alpha-aluminium oxide (space group R-3c), cobalt in an interstitial position (Co<sub>i</sub>), charge +3, atom: Co with 6 O at 1.88 Å and 2 Al at 2.26 Å, part of the defect; r²SCAN; ground-state q<sub>Bader</sub>(Co) 1.20 e
a-InGaZnO (In:Ga:Zn = 1:1:4), O atom (neighbours Ga at 1.89 Å (which has 5 O), Zn at 2.04 Å (4 O), Ga at 2.08 Å (5 O), In at 2.25 Å (5 O); H at 2.21 Å; 2.21 Å from the defect) at interstitial H (charge 0; as H on metal; nearest metals Zn at 1.8 Å, Zn at 2.1 Å, Ga at 2.4 Å, Zn at 2.4 Å and Zn at 2.9 Å); LAK on r2SCAN geometries (remark: a learned potential made the glass; this form is never the stable one in HSE06); ¹⁷O isotropic hyperfine coupling constant -35.2 MHz; principal ¹⁷O hyperfine coupling constant of smallest magnitude -16.5 MHz; ¹⁷O hyperfine principal value (intermediate in magnitude) -16.7 MHz; principal value of A(¹⁷O) with the largest magnitude -72.3 MHz
baddeleyite-type hafnium dioxide, defect pair of carbon on the oxygen site and hydrogen in an interstitial position (C<sub>O</sub>–H<sub>i</sub>), oxygen site having 3 hafnium neighbours, mean distance 2.08 Å, excess of spin-up over spin-down worth 0 μB at charge +3 and 1 μB at charge +2, charge +2 relaxed to a metastable form; DD-r2SCAN (remark: it has rearranged away from the named sites; one charge is never the lowest (negative U); such values missed their lab check); reorganization energy in charge state +3, from the optimized geometry of charge state +2 1.28 eV; Huang–Rhys factor in charge state +3, starting from the geometry of charge state +2 42; accepting-mode phonon energy ħΩ for charge state +3, along the +3/+2 configuration coordinate 25 meV; reorganization energy in charge state +2, from the optimized geometry of charge state +3 1.06 eV; Huang–Rhys factor in charge state +2, starting from the geometry of charge state +3 33; accepting-mode phonon energy ħΩ for charge state +2, along the +3/+2 configuration coordinate 26 meV
formation of rearranged TeO<sub>2</sub>Br⁺ from TeO<sub>2</sub>Br<sub>2</sub>⁺ by Br-atom loss in the gas phase; ωB97M-V//ωB97X-D3(BJ) (remark: not checked against measurements); ΔE<sub>diss</sub>(0 K) 0.30 eV
Mo_ad on the Se-terminated surface of free-standing monolayer MoSSe (Janus 2H); HSE (remark: the same atoms are lower as another defect; such sites, shapes and spins missed their lab check); net spin polarization N_↑ − N_↓ in the +1 charge state 5 μB; net spin polarization N_↑ − N_↓ in the 0 charge state 6 μB; net spin polarization N_↑ − N_↓ in the -1 charge state 3 μB
gaseous IrOCl, name: chlorooxoiridium; ωB97M-V//ωB97X-D3(BJ) (remark: not checked against measurements; a ground state's spin is unsure; spin-contaminated); E(neutral) − E(anion) at the anion's equilibrium geometry 2.83 eV
amorphous MgAl2O4, reaction Al-O + H2O → Al-OH + H-O of one molecule with one Al-O bond, at one 1.83 Å bond picked for a low transition state, with the attacked Al bonded to 4 O, and the leaving O to 3 Al at angles of 112° and 131° to the bond; transition-state theory on r2SCAN+rVV10 (remark: not checked against measurements; a learned potential made the glass; other bonds change too; may be several orders of magnitude too high; the search is unsure in glasses with a metal; no tunnelling or back reaction); log₁₀ of the elementary-step rate constant in s⁻¹ once the molecule has reached the bond, at 25 °C 12.1
gaseous AlH2F, 10 Pa in 100 Pa of N2; unimolecular rate theory on PBE0-D3(BJ) (remark: the same calculation in ωB97M-V missed its lab check on main-group rates); lg(k/s⁻¹) at 100 °C, total for one-step unimolecular decomposition -32.4; lg(k/s⁻¹) at 200 °C, total for one-step unimolecular decomposition -23.1; lg(k/s⁻¹) at 300 °C, total for one-step unimolecular decomposition -17.0; lg(k/s⁻¹) at 400 °C, total for one-step unimolecular decomposition -12.8
gas-phase abstraction Cu(acac)2 + CH3 → Cu(CH3C(O)CHC(CH2)O)(acac) + CH4, acac: acetylacetonate; PW6B95-D3(BJ)//ωB97X-D3(BJ) (remark: the same calculation in ωB97M-V missed its lab check on transition metals' reaction enthalpies); enthalpy of reaction at 298 K -51.1 kJ/mol
lithium aluminide (space group Fd-3m), vacancies created by randomly removing Al atoms, defect-to-lattice-site ratio 6.2:100, corresponding to 12% of the aluminum positions; GGA-PBEsol (remark: many defects may have changed form on relaxing); DOS at E<sub>F</sub> 0.21 states/(eV atom)
the reaction Rh(cod)(Cp)* + O* → Rh(cyclo[CCHCHCHCH])(cod)* + OH* on Rh(111) precovered with 7.6 O per nm², 1.57 nm² cell, cod: 1,5-cyclooctadiene; r2SCAN+rVV10//rev-vdW-DF2 (remark: the same calculation in rev-vdW-DF2 missed its lab check on clean surfaces' barriers; the layer rearranges into a higher form than its reference, and a lower one may exist; the search may have missed a lower arrangement of the layer; the slab's lower magnetic state isn't used); activation energy E<sub>a</sub> (reference: reactants adsorbed separately) 0.54 eV
gas-phase reaction In(OEt)3 + HF → InF(OEt)2 + EtOH; CCSD(T)//PBE0-D3(BJ) (remark: not checked against measurements); reaction enthalpy at 298 K -21.4 kJ/mol